Computed values

HSE06 hybrid DFT run on monoclinic KPrSiSe4 (space group P21) (remark: 4f levels left out) finished: calculated E_gap = 3.03 eV